Relaxed structures from a DFT study of interstitial O at the threading mixed (a+c) dislocation in GaN (P63mc)

They can include metastable forms and reference structures, such as a clean host or a free molecule. Learned potentials proposed many of the starting structures, and made any amorphous part.

The defect in the dipole's cell (Ga336N336O, charge +1, net moment 1 μB), relaxed in r2SCAN:
673
Lattice="19.2073 -19.3712 2.4399 18.9034 19.3712 -3.2153 0 0 10.3674" pbc="T T T"
N 13.795 11.976 -2.03
N 16.996 11.97 -1.818
N 20.191 11.989 -1.752
N 23.346 12.017 -1.82
N 15.571 14.799 -1.723
Ga 28.007 7.511 -1.624
N 18.774 14.761 -1.629
N 21.945 14.775 -1.637
Ga 13.713 10.101 -1.463
Ga 26.44 10.201 -1.437
N 20.645 17.543 -1.421
N 17.479 17.552 -1.419
Ga 15.303 7.268 -1.344
Ga 24.877 7.471 -1.274
Ga 26.509 4.793 -1.218
Ga 16.913 10.099 -1.235
Ga 23.293 10.185 -1.214
Ga 15.396 12.909 -1.233
Ga 24.944 12.941 -1.217
Ga 18.544 7.349 -1.134
Ga 21.736 7.413 -1.114
Ga 20.12 10.141 -1.148
Ga 18.604 12.894 -1.099
Ga 21.789 12.922 -1.095
Ga 23.452 4.697 -0.989
Ga 17.202 15.676 -0.954
Ga 20.311 4.625 -0.927
Ga 20.388 15.678 -0.923
Ga 22.295 1.891 -0.65
Ga 25.44 2.032 -0.714
Ga 19.098 18.45 -0.7
Ga 35.357 0.953 -0.63
Ga 32.196 1.108 -0.575
Ga 28.959 1.33 -0.61
Ga 19.139 1.831 -0.629
N 32.539 4.75 -0.537
Ga 27.251 -0.643 -0.408
Ga 21.058 -0.909 -0.294
Ga 24.214 -0.842 -0.33
N 7.076 4.651 -0.259
Ga 34.123 3.738 -0.201
Ga 12.855 0.54 -0.128
N 10.356 4.579 -0.084
Ga 6.735 0.925 0.042
Ga 9.886 0.85 0.032
N 8.859 7.402 -0.013
Ga 26.232 -3.62 0.129
Ga 3.571 0.931 0.054
N 29.467 4.806 0.064
Ga 31.039 3.786 0.187
N 10.529 10.202 0.194
Ga 16.802 -3.79 0.298
Ga 5.438 3.706 0.274
Ga 8.651 3.671 0.35
N 12.12 7.317 0.276
N 27.957 7.493 0.31
N 31.626 -4.587 0.441
Ga 29.694 -4.019 0.398
N 13.734 4.398 0.438
Ga 27.998 -6.424 0.509
Ga 7.204 6.475 0.487
N 13.733 10.152 0.508
N 26.397 10.207 0.505
Ga 11.929 3.575 0.579
N 15.33 7.271 0.628
N 12.213 -4.751 0.685
N 26.575 4.672 0.703
Ga 10.424 6.412 0.686
Ga 29.581 6.588 0.718
N 24.877 7.432 0.667
N 16.922 10.114 0.729
N 23.274 10.184 0.734
N 15.389 12.944 0.732
N 24.896 12.967 0.731
Ga 15.405 -6.576 0.792
N 18.56 7.333 0.827
N 21.746 7.39 0.838
N 20.114 10.144 0.808
Ga 31.399 -6.439 0.946
N 17.12 4.504 0.932
Ga 12.085 9.192 0.949
N 18.583 12.917 0.86
N 21.755 12.942 0.858
N 33.512 -1.738 1.009
N 20.346 4.59 1.032
N 23.496 4.641 0.959
Ga 28.011 9.292 0.966
N 17.148 15.717 1.005
N 20.336 15.713 1.032
Ga 13.674 6.282 1.061
N 7.552 -7.353 1.184
N 9.233 -4.643 1.231
Ga 13.855 -4.047 1.15
O 30.491 -1.292 1.182
N 25.515 1.883 1.245
N 28.776 1.859 1.215
Ga 28.173 3.721 1.166
Ga 26.498 6.543 1.196
Ga 15.29 9.156 1.244
Ga 13.726 12.02 1.197
Ga 12.282 -6.565 1.281
N 35.349 0.988 1.332
N 19.17 1.787 1.33
N 22.336 1.848 1.308
Ga 24.877 9.267 1.279
N 19.041 18.493 1.253
Ga 10.689 -9.211 1.416
Ga 33.182 -3.638 1.351
N 32.184 1.166 1.367
N 16.012 1.646 1.35
Ga 16.953 6.394 1.42
Ga 18.519 9.197 1.419
Ga 21.717 9.239 1.433
Ga 16.958 11.969 1.401
Ga 23.348 12.008 1.415
N 6.17 -4.583 1.473
N 11.209 -1.968 1.546
N 27.392 -0.855 1.517
Ga 20.183 6.458 1.536
Ga 23.358 6.5 1.466
Ga 20.173 11.983 1.477
Ga 15.482 14.774 1.483
N 24.256 -0.906 1.626
Ga 15.579 3.518 1.581
Ga 25.1 3.745 1.609
Ga 18.727 14.743 1.593
Ga 21.919 14.758 1.593
Ga 9.169 -6.481 1.73
N 8.065 -1.83 1.67
N 14.771 -1.357 1.694
N 17.91 -1.051 1.717
N 21.089 -0.954 1.662
Ga 18.795 3.657 1.737
Ga 21.977 3.713 1.742
N 34.102 3.79 1.736
Ga 10.838 -3.807 1.818
N 4.905 -1.814 1.756
Ga 35.156 -0.9 1.758
N 12.837 0.578 1.802
Ga 17.436 17.525 1.805
Ga 20.61 17.52 1.806
Ga 32.124 -0.69 1.869
N 19.884 -3.743 2.02
N 23.049 -3.697 1.97
N 9.899 0.897 1.984
N 3.593 0.956 2.01
N 6.757 0.956 1.997
Ga 23.971 0.974 2.029
Ga 27.178 1.039 1.995
N 23.06 -14.716 2.13
Ga 7.776 -3.689 2.11
N 26.274 -3.653 2.081
Ga 17.669 0.837 2.099
Ga 20.805 0.923 2.07
Ga 33.831 1.935 2.115
N 19.883 -14.722 2.175
N 21.629 -6.478 2.201
N 24.829 -6.441 2.226
N 16.779 -3.878 2.235
Ga 4.645 -3.673 2.246
Ga 28.966 -1.818 2.25
Ga 14.658 0.584 2.246
Ga 30.536 1.881 2.167
N 5.462 3.734 2.232
N 30.993 3.771 2.188
N 16.747 -14.687 2.326
N 21.619 -11.974 2.269
N 24.822 -11.959 2.28
N 20.087 -9.246 2.347
N 23.27 -9.212 2.286
N 29.565 -3.702 2.296
N 8.681 3.713 2.313
N 18.453 -11.979 2.393
N 26.488 -9.188 2.388
N 18.477 -6.536 2.354
Ga 19.559 -1.876 2.436
Ga 22.721 -1.822 2.389
Ga 25.878 -1.769 2.384
Ga 12.886 -1.394 2.394
Ga 9.713 -0.991 2.375
Ga 6.528 -0.915 2.447
N 7.229 6.504 2.447
Ga 19.616 -18.45 2.525
N 28.062 -6.405 2.476
Ga 16.397 -2.031 2.521
Ga 3.357 -0.911 2.493
N 11.958 3.607 2.537
N 16.929 -9.26 2.573
Ga 32.605 4.663 2.628
Ga 21.465 -15.677 2.721
N 15.308 -11.95 2.667
N 15.343 -6.557 2.73
Ga 21.5 -4.611 2.7
Ga 24.682 -4.564 2.722
Ga 11.566 1.705 2.72
Ga 8.386 1.829 2.732
Ga 2.042 1.854 2.734
Ga 5.212 1.863 2.717
N 10.457 6.441 2.652
N 29.523 6.577 2.652
Ga 18.317 -15.68 2.809
Ga 18.394 -4.68 2.845
Ga 20.047 -12.918 2.921
Ga 23.213 -12.9 2.864
Ga 21.691 -10.147 2.941
N 13.78 -9.237 2.937
Ga 20.089 -7.407 2.944
Ga 23.241 -7.357 2.874
N 31.362 -6.347 2.907
N 12.113 9.204 2.921
N 27.962 9.273 2.906
Ga 24.869 -10.119 2.952
Ga 26.436 -7.325 2.997
Ga 27.973 -4.511 2.991
N 13.734 -3.775 2.97
Ga 7.094 4.625 2.962
N 13.728 6.3 3.038
Ga 16.908 -12.904 3.111
N 12.178 -11.894 3.067
Ga 18.541 -10.169 3.084
Ga 28.082 -10.114 3.108
Ga 10.356 4.537 3.128
N 26.427 6.516 3.129
Ga 16.967 -7.442 3.199
N 12.217 -6.517 3.22
N 28.052 3.705 3.162
Ga 29.605 4.778 3.233
Ga 8.846 7.391 3.203
N 15.314 9.166 3.213
N 24.847 9.255 3.224
N 13.74 12.058 3.163
Ga 29.684 -7.298 3.288
Ga 15.323 -4.718 3.298
N 33.117 -3.574 3.312
Ga 15.399 -10.155 3.376
N 10.631 -9.193 3.356
N 16.974 6.381 3.383
N 23.319 6.473 3.413
N 18.53 9.197 3.378
N 21.71 9.231 3.384
Ga 10.492 10.205 3.413
N 16.976 11.988 3.366
N 20.184 11.991 3.432
N 23.345 12.013 3.364
Ga 13.782 -12.845 3.458
Ga 31.353 -4.451 3.526
N 15.529 3.523 3.524
N 25.011 3.706 3.54
N 20.17 6.436 3.49
Ga 12.075 7.298 3.485
Ga 28.017 7.48 3.547
N 15.511 14.827 3.451
N 21.939 14.774 3.546
Ga 13.839 -7.442 3.614
N 18.754 14.767 3.552
N 9.107 -6.446 3.673
N 35.093 -0.842 3.711
N 18.753 3.626 3.695
N 21.921 3.671 3.693
Ga 13.757 4.417 3.668
Ga 13.69 10.147 3.713
Ga 26.444 10.189 3.741
Ga 12.255 -10.108 3.772
N 10.741 -3.727 3.753
N 32.065 -0.618 3.773
Ga 15.296 7.283 3.838
N 20.64 17.544 3.761
N 17.465 17.564 3.762
Ga 12.355 -4.718 3.931
N 27.051 1.069 3.929
Ga 26.578 4.739 3.87
Ga 24.896 7.45 3.902
Ga 16.905 10.111 3.947
N 17.618 0.794 4.048
N 20.744 0.872 4.023
N 23.889 0.924 3.983
N 30.329 1.395 4.002
Ga 18.542 7.353 4.048
Ga 20.119 10.142 4.034
Ga 23.298 10.178 3.967
Ga 15.372 12.935 3.952
Ga 24.945 12.936 3.965
Ga 10.71 -7.404 4.064
N 7.707 -3.643 4.056
N 28.812 -1.578 4.09
N 33.795 2.045 4.074
Ga 17.073 4.556 4.144
Ga 21.743 7.408 4.067
Ga 18.595 12.899 4.084
Ga 21.787 12.92 4.088
N 4.587 -3.635 4.196
N 14.618 0.554 4.178
Ga 23.475 4.682 4.191
Ga 17.186 15.691 4.223
N 22.653 -1.874 4.342
N 25.788 -1.806 4.332
Ga 33.457 -1.776 4.252
N 12.833 -1.325 4.33
N 9.652 -0.94 4.334
Ga 20.314 4.626 4.255
Ga 20.382 15.679 4.258
Ga 7.579 -7.366 4.425
N 19.503 -1.932 4.39
N 3.299 -0.87 4.446
N 6.467 -0.869 4.402
Ga 25.414 1.981 4.447
Ga 28.6 2.098 4.368
N 19.627 -18.422 4.481
Ga 9.261 -4.676 4.474
N 16.394 -2.109 4.471
Ga 30.289 -0.582 4.536
Ga 35.329 0.95 4.55
Ga 22.282 1.89 4.534
Ga 19.094 18.452 4.482
Ga 32.193 1.191 4.628
Ga 15.985 1.719 4.573
Ga 19.132 1.833 4.554
N 32.578 4.816 4.585
N 21.481 -15.653 4.675
N 21.459 -4.651 4.652
Ga 6.162 -4.605 4.709
N 24.675 -4.588 4.678
N 11.503 1.788 4.678
N 1.988 1.893 4.687
N 5.165 1.903 4.672
N 8.345 1.877 4.689
N 18.319 -15.654 4.76
N 23.228 -12.878 4.819
N 23.238 -7.365 4.831
N 18.325 -4.735 4.789
Ga 11.154 -2.063 4.778
Ga 27.277 -0.697 4.759
N 20.044 -12.901 4.871
N 21.687 -10.141 4.892
N 24.89 -10.099 4.91
N 20.055 -7.424 4.892
Ga 8.032 -1.869 4.897
Ga 14.741 -1.276 4.932
Ga 17.882 -0.988 4.938
Ga 21.046 -0.912 4.887
Ga 24.187 -0.852 4.859
N 7.076 4.654 4.925
N 18.514 -10.168 5.03
N 26.479 -7.293 4.959
N 28.046 -4.415 4.974
Ga 4.874 -1.839 4.984
Ga 34.128 3.77 4.979
N 16.887 -12.887 5.055
N 28.113 -10.094 5.074
N 16.907 -7.469 5.142
Ga 12.852 0.54 5.056
N 10.355 4.581 5.1
Ga 18.086 -17.518 5.233
N 15.213 -4.806 5.234
Ga 23.019 -3.657 5.19
Ga 9.884 0.85 5.215
Ga 3.565 0.93 5.238
Ga 6.732 0.924 5.226
N 29.465 4.914 5.177
N 8.862 7.412 5.172
N 15.353 -10.163 5.317
N 29.729 -7.268 5.261
Ga 19.867 -3.702 5.25
Ga 26.249 -3.584 5.257
Ga 19.932 -14.756 5.409
Ga 23.096 -14.741 5.359
N 13.736 -12.851 5.394
Ga 21.628 -6.452 5.432
N 10.532 10.233 5.386
Ga 21.649 -11.984 5.5
Ga 24.834 -11.962 5.505
Ga 23.276 -9.2 5.514
Ga 24.812 -6.402 5.457
Ga 16.8 -3.793 5.481
Ga 5.437 3.706 5.458
Ga 8.65 3.672 5.533
N 12.118 7.323 5.459
N 27.933 7.531 5.487
Ga 16.815 -14.734 5.566
Ga 18.504 -11.997 5.629
Ga 20.114 -9.238 5.582
Ga 26.483 -9.163 5.606
N 13.771 -7.469 5.553
Ga 18.499 -6.507 5.593
N 31.352 -4.37 5.554
Ga 31.13 4.293 5.582
N 13.731 4.401 5.62
N 12.2 -10.121 5.711
Ga 28.062 -6.303 5.667
Ga 7.206 6.48 5.67
N 13.738 10.151 5.682
N 26.387 10.223 5.685
Ga 16.978 -9.269 5.811
Ga 29.707 -3.317 5.832
Ga 11.928 3.576 5.762
N 26.495 4.762 5.794
N 15.328 7.271 5.808
N 24.854 7.462 5.847
Ga 15.375 -11.984 5.892
N 12.211 -4.758 5.868
Ga 10.424 6.415 5.868
Ga 29.567 6.696 5.908
N 16.924 10.111 5.911
N 23.265 10.194 5.916
N 15.409 12.946 5.919
N 24.893 12.973 5.913
N 10.647 -7.417 6.003
Ga 15.403 -6.582 5.974
N 18.556 7.333 6.01
N 21.734 7.399 6.019
N 20.111 10.145 5.99
N 18.591 12.917 6.043
N 21.756 12.945 6.04
Ga 31.311 -6.303 6.071
N 17.116 4.504 6.113
N 23.473 4.665 6.139
Ga 12.086 9.199 6.129
Ga 13.841 -9.263 6.177
N 33.492 -1.672 6.209
N 20.338 4.594 6.214
Ga 13.672 6.283 6.243
Ga 28.001 9.323 6.152
N 17.207 15.722 6.182
N 20.356 15.715 6.212
Ga 12.257 -11.923 6.304
Ga 13.854 -4.054 6.331
N 30.4 -1.315 6.293
Ga 28.137 3.974 6.281
N 7.553 -7.362 6.366
N 9.233 -4.647 6.414
N 25.47 1.966 6.402
N 28.726 2.115 6.374
Ga 26.465 6.582 6.369
Ga 15.294 9.151 6.424
Ga 13.748 12.003 6.363
N 19.063 18.497 6.435
Ga 12.281 -6.571 6.463
Ga 33.156 -3.558 6.52
N 35.328 1.011 6.508
N 16.009 1.646 6.533
N 19.164 1.789 6.513
N 22.323 1.859 6.492
Ga 24.868 9.286 6.461
Ga 10.689 -9.222 6.596
N 32.117 1.247 6.583
Ga 16.951 6.393 6.602
Ga 23.343 6.518 6.646
Ga 18.519 9.195 6.602
Ga 21.713 9.244 6.615
Ga 16.972 11.96 6.585
Ga 23.347 12.014 6.598
N 6.169 -4.587 6.656
N 11.209 -1.972 6.729
N 27.241 -0.643 6.697
Ga 20.178 6.46 6.718
Ga 20.177 11.981 6.66
Ga 15.58 14.769 6.678
N 21.073 -0.948 6.844
N 24.211 -0.876 6.814
Ga 15.579 3.518 6.765
Ga 25.089 3.811 6.78
Ga 18.762 14.74 6.779
Ga 21.93 14.759 6.777
Ga 9.169 -6.486 6.912
N 4.903 -1.816 6.939
N 8.064 -1.832 6.853
N 14.77 -1.355 6.877
N 17.904 -1.048 6.9
Ga 35.146 -0.876 6.935
Ga 18.791 3.659 6.92
Ga 21.968 3.722 6.923
N 34.089 3.815 6.92
Ga 10.838 -3.81 7
Ga 32.012 -0.683 7.023
N 12.834 0.575 6.986
Ga 17.472 17.524 6.99
Ga 20.625 17.52 6.99
N 23.022 -3.685 7.148
N 18.026 -17.469 7.187
N 19.876 -3.739 7.202
N 26.194 -3.615 7.217
N 9.898 0.895 7.167
N 3.59 0.955 7.192
N 6.756 0.954 7.18
Ga 23.965 1.006 7.212
Ga 27.134 1.239 7.174
N 23.06 -14.716 7.314
Ga 7.776 -3.692 7.293
Ga 17.665 0.839 7.282
Ga 20.799 0.928 7.253
Ga 33.82 1.957 7.314
N 19.882 -14.723 7.359
N 21.63 -6.475 7.385
N 24.828 -6.426 7.417
N 16.777 -3.875 7.418
Ga 4.643 -3.676 7.428
Ga 28.873 -1.242 7.427
Ga 14.656 0.584 7.429
Ga 30.548 2.157 7.369
N 5.461 3.732 7.416
N 31.013 4.021 7.397
N 16.755 -14.676 7.511
N 21.623 -11.973 7.452
N 24.825 -11.954 7.463
N 20.092 -9.243 7.53
N 23.273 -9.208 7.469
N 18.48 -6.531 7.537
Ga 25.842 -1.721 7.53
N 8.68 3.71 7.496
N 18.462 -11.973 7.575
N 26.495 -9.174 7.567
N 28.077 -6.343 7.632
Ga 19.55 -1.873 7.62
Ga 22.699 -1.811 7.572
Ga 12.888 -1.399 7.578
Ga 9.713 -0.993 7.558
Ga 6.528 -0.917 7.63
N 7.228 6.499 7.63
Ga 19.602 -18.452 7.708
Ga 16.394 -2.028 7.704
Ga 3.355 -0.912 7.675
N 11.957 3.603 7.72
N 15.339 -11.919 7.836
N 16.94 -9.248 7.753
N 29.148 -3.211 7.801
N 10.458 6.434 7.835
N 29.52 6.647 7.842
Ga 21.464 -15.678 7.904
N 15.346 -6.551 7.913
Ga 21.487 -4.608 7.882
Ga 24.642 -4.544 7.894
Ga 11.565 1.703 7.903
Ga 8.385 1.826 7.915
Ga 2.039 1.853 7.916
Ga 5.21 1.861 7.9
Ga 32.688 4.737 7.913
Ga 18.317 -15.681 7.992
Ga 23.216 -12.899 8.046
Ga 18.391 -4.677 8.028
Ga 20.051 -12.917 8.104
Ga 21.695 -10.145 8.124
Ga 24.874 -10.112 8.132
N 13.788 -9.224 8.118
Ga 20.091 -7.405 8.127
Ga 23.243 -7.355 8.057
N 31.406 -6.307 8.054
Ga 27.774 -4.479 8.148
N 13.733 -3.771 8.149
N 27.958 4.124 8.138
Ga 7.093 4.621 8.146
N 12.121 9.189 8.102
N 27.956 9.297 8.091
Ga 26.452 -7.311 8.158
N 13.73 6.292 8.221
Ga 16.923 -12.893 8.293
N 12.193 -11.866 8.251
Ga 18.547 -10.164 8.267
Ga 28.088 -10.1 8.291
Ga 10.356 4.532 8.311
N 26.412 6.549 8.321
Ga 16.972 -7.433 8.382
N 12.218 -6.512 8.403
Ga 8.846 7.381 8.386
N 15.332 9.139 8.395
N 24.843 9.27 8.408
N 10.629 -9.182 8.538
Ga 29.707 -7.246 8.464
Ga 15.323 -4.712 8.481
N 33.286 -3.547 8.485
Ga 29.618 4.877 8.516
Ga 13.832 -12.758 8.638
Ga 15.414 -10.128 8.559
N 16.979 6.371 8.567
N 23.31 6.486 8.596
N 18.536 9.19 8.562
N 21.709 9.234 8.568
Ga 10.496 10.183 8.588
N 15.531 3.52 8.709
N 24.995 3.751 8.731
N 20.17 6.434 8.674
Ga 12.076 7.286 8.668
Ga 13.843 -7.43 8.797
N 9.106 -6.441 8.855
Ga 31.677 -4.533 8.878
N 10.742 -3.725 8.936
N 30.184 -3.271 8.869
N 35.147 -0.827 8.889
N 18.754 3.623 8.879
N 21.916 3.672 8.876
Ga 13.759 4.411 8.853
Ga 12.263 -10.076 8.955
N 32.076 -0.645 8.968
Ga 12.356 -4.713 9.115
N 27.09 1.261 9.114
Ga 10.711 -7.393 9.248
N 7.709 -3.641 9.239
N 29.01 -0.546 9.192
N 17.623 0.794 9.233
N 20.756 0.874 9.208
N 23.924 0.948 9.17
N 33.818 2.003 9.26
N 30.629 2.139 9.339
Ga 17.075 4.551 9.329
N 4.593 -3.633 9.379
Ga 33.549 -1.767 9.414
N 14.62 0.554 9.362
N 22.677 -1.865 9.529
N 25.848 -1.801 9.491
N 12.835 -1.325 9.515
N 9.654 -0.94 9.518
Ga 7.576 -7.355 9.609
N 19.513 -1.928 9.575
N 3.308 -0.868 9.629
N 6.471 -0.868 9.585
N 19.619 -18.42 9.663
Ga 9.262 -4.673 9.658
N 16.398 -2.106 9.655
Ga 30.53 -1.495 9.665
N 21.459 -4.646 9.836
Ga 15.989 1.717 9.757
N 18.318 -15.65 9.942
N 21.479 -15.654 9.858
Ga 6.165 -4.601 9.893
N 24.666 -4.582 9.863
N 11.505 1.787 9.861
N 1.996 1.895 9.87
N 5.169 1.903 9.855
N 8.348 1.876 9.872
N 23.224 -12.883 10.001
N 23.231 -7.369 10.012
N 18.326 -4.732 9.973
Ga 11.156 -2.062 9.962
N 20.045 -12.901 10.055
N 21.684 -10.142 10.076
N 24.879 -10.115 10.09
N 20.054 -7.422 10.075
N 26.448 -7.349 10.126
N 27.899 -4.593 10.112
Ga 8.035 -1.868 10.08
Ga 14.744 -1.275 10.117
Ga 17.887 -0.988 10.123
N 16.889 -12.878 10.238
N 18.515 -10.164 10.213
Ga 4.88 -1.838 10.168
N 28.111 -10.104 10.258
N 16.909 -7.461 10.325
Ga 18.08 -17.513 10.416
N 29.74 -7.274 10.444
N 15.212 -4.8 10.417
Ga 19.868 -3.7 10.436
Ga 23.016 -3.654 10.381
Ga 23.094 -14.745 10.542
N 15.36 -10.145 10.5
Ga 19.933 -14.755 10.593
N 13.759 -12.807 10.577
Ga 21.626 -6.45 10.616
Ga 24.804 -6.414 10.634
Ga 16.821 -14.727 10.749
Ga 21.649 -11.986 10.684
Ga 24.829 -11.973 10.689
Ga 23.273 -9.205 10.698
N 13.773 -7.459 10.736
Ga 18.508 -11.994 10.815
Ga 20.114 -9.236 10.767
Ga 26.466 -9.198 10.791
Ga 18.5 -6.503 10.778
N 12.204 -10.097 10.892
Ga 16.985 -9.259 10.999
Ga 15.396 -11.957 11.094
N 10.647 -7.408 11.187
Ga 13.848 -9.249 11.365
Ga 12.273 -11.889 11.499
N 18.045 -17.466 12.369
